First-principles data

Compound & Symmetry & Method & Elastic Debye temperature θD [K] \\
\hline
BeCdSe2 & Pmn21 & PET-OMat-S (machine-learned potential) & 262.4 \\
TaPtGe & P21/m & r2SCAN meta-GGA & 290.0 \\
PbTa2O6 & C2/m & HSEsol & 335.9 \\
Sc2SiGeO7 & Cm & MACE-MPA-0 (machine-learned potential) & 580.3 \\
Ga2STe2 & Imm2 & DFT (PBEsol) & 205.6 \\
BaHfN2 & I-42d & DFT (PBEsol) & 252.9 \\
RbCsH4N2 & Pm & DFT (PBEsol) & 197.9 \\
VWCN & P3m1 & DFT (PBEsol) & 755.2 \\
Li2BaSrSb2 & P-3m1 & AM05 & 251.3 \\
CaLa2SiO6 & R-3 & DFT (PBEsol) & 443.7 \\
IrRb4O4 & C2/m & DFT (PBEsol) & 201.9 \\
Sc2ZnAl & Pmma & DFT (PBEsol) & 415.1 \\
Nb3Zr3C4 & C2 & DFT (PBEsol) & 570.5 \\
GaPt2Sc & P4/mmm & HSE06 hybrid DFT & 277.9 \\
Al2GaB2Sb5 & Imm2 & PET-OMAD-S (machine-learned potential) & 294.4 \\
Zn3STe2 & P63mc & DFT (PBEsol) & 246.4 \\
ZnAuHf & P-6m2 & DFT (PBEsol) & 261.6 \\
ZnHg2MgS4 & R3m & DFT (PBEsol) & 214.5 \\
Ba2Mg2P2O & I4/mmm & HSE06 hybrid DFT & 333.1 \\
AlGa2B3N2Sb4 & Cm & DFT (PBEsol) & 342.1 \\
ZnCuAg2 & P4mm & r2SCAN+rVV10 & 255.2 \\
Cu2BaSiSe2Te2 & C2 & DFT (PBEsol) & 188.6 \\
ScNaFr2Br2Cl4 & I4/mmm & DFT (PBEsol) & 169.6 \\
Au3Ag4 & Immm & DFT (PBEsol) & 203.1 \\